DFT results

| formula | space group | case | method | result |
|---|---|---|---|---|
| Al1 Ga1 Sc1 Zn1 | Pmmm, No. 47 | neutral scandium monovacancy (V_{Sc}), 32-atom cell | HSE | density of states within about 0.4 eV of the Fermi energy 0.299 states/eV per atom |
| Cu3 Ga4 Ir1 Sr2 | P-4m2, No. 115 | - | HSE | density of states within about 0.4 eV of the Fermi energy 0.399 states/eV per atom |
| Ga4 Ni1 Pd3 | R3, No. 146 | zinc-on-gallium substitution (Zn_{Ga}) (next to 6 Ga, 1 Ni and 6 Pd), 25% Zn | MS0 | density of states within about 0.4 eV of the Fermi energy 0.416 states/eV per atom |
| Ba2NbMoO6 | Fm-3m | Ga substituting for Mo, 1 in 4 | SCAN+rVV10 | density of states within about 0.4 eV of the Fermi energy 0.083 states/eV per atom; spin polarisation near the Fermi level 36.12 %; total magnetic moment per cell 8.842 μB; maximum spin magnetic moment on a single atom 2.178 μB |
| Au4 Nb1 Ta1 | Cmmm, No. 65 | - | HSE12s | density of states within about 0.4 eV of the Fermi energy 0.221 states/eV per atom; mixing enthalpy with respect to P6/mmm NbAu2 and P6/mmm TaAu2 -7.566 meV atom⁻¹ |
| Au2 In1 Sn3 | P-6m2, No. 187 | neutral indium-on-gold antisite defect (In_{Au}) (next to 1 Au, 1 In and 6 Sn), 36-atom cell | GGA-PBEsol | density of states within about 0.4 eV of the Fermi energy 0.420 states/eV per atom |
| Cu4 Fe1 S4 | I-42m, No. 121 | - | r²SCAN | density of states within about 0.4 eV of the Fermi energy 0.356 states/eV per atom; spin polarisation near the Fermi level 60.96 %; maximum spin magnetic moment on a single atom 3.262 μB |
| Ca1 Cu4 In8 | C2/m, No. 12 | neutral calcium-on-indium antisite defect (Ca_{In}) (10-fold site), 26-atom cell | GGA-PBEsol | density of states within about 0.4 eV of the Fermi energy 0.332 states/eV per atom |
| ScHfPd6 | P63/mmc | neutral Hf vacancy, 32-atom cell | MS0 | density of states within about 0.4 eV of the Fermi energy 0.704 states/eV per atom |
| Hg1 La1 Pd1 | P31m, No. 157 | - | SCAN+rVV10 | density of states within about 0.4 eV of the Fermi energy 0.658 states/eV per atom |
| Ni1 Ta2 V3 | R-3m, No. 166 | molybdenum-on-tantalum substitution (Mo_{Ta}), 1 in 8 | HISS | density of states within about 0.4 eV of the Fermi energy 0.748 states/eV per atom |
| Al2 Ta1 Zn1 | P4/mmm, No. 123 | tin-on-tantalum substitution (Sn_{Ta}), 1 in 8 | HISS | density of states within about 0.4 eV of the Fermi energy 0.295 states/eV per atom |
| Pt3 S5 Sn1 Te3 | P1, No. 1 | selenium-on-tellurium substitution (Se_{Te}) (site 3 of 3), 1 in 6 | HSEsol | density of states within about 0.4 eV of the Fermi energy 0.084 states/eV per atom |
| Cr3 Hf2 Si1 | P63/mmc, No. 194 | germanium-on-silicon substitution (Ge_{Si}), 25% Ge | DFT-LDA | density of states within about 0.4 eV of the Fermi energy 0.933 states/eV per atom |
| Hf2 In1 Te4 | P2/m, No. 10 | neutral indium-on-hafnium antisite defect (In_{Hf}) (site 2 of 2), 28-atom cell | HSE | density of states within about 0.4 eV of the Fermi energy 0.261 states/eV per atom |
| CaHfCu4Al2 | P-6m2 | neutral Hf vacancy, 32-atom cell | AM05 | density of states within about 0.4 eV of the Fermi energy 0.444 states/eV per atom |